First-principles data

oxidative addition reaction Co(CH₂CHCH₂)(CO)₂ + HI → CoH(CH₂CHCH₂)I(CO)₂ in the gas phase
functional: ωB97X-D3(BJ)
remark: a species has a lower, rearranged form; the path may end in a higher isomer of the product
I···H separation in the product after cleavage of this bond: 4.03 angstrom
Mayer bond order of the broken I-H bond in the product: 0.06
length of the new cobalt–iodine bond in the reaction product: 2.60 angstrom
BO_Mayer(Co–I) of the new bond in the product: 0.77
length of the new cobalt–hydrogen bond in the reaction product: 1.45 angstrom
BO_Mayer(Co–H) of the new bond in the product: 0.78

oxidative addition reaction Pt(CH₃)₂(CO)₂ + HI → PtH(CH₃)₂I(CO)₂ in the gas phase
functional: ωB97X-D3(BJ)
remark: the path may end in a higher isomer of the product
I···H separation in the product after cleavage of this bond: 4.27 angstrom
Mayer bond order of the broken I-H bond in the product: 0.15
length of the new platinum–iodine bond in the reaction product: 2.71 angstrom
BO_Mayer(Pt–I) of the new bond in the product: 0.62
length of the new platinum–hydrogen bond in the reaction product: 1.57 angstrom
BO_Mayer(Pt–H) of the new bond in the product: 0.78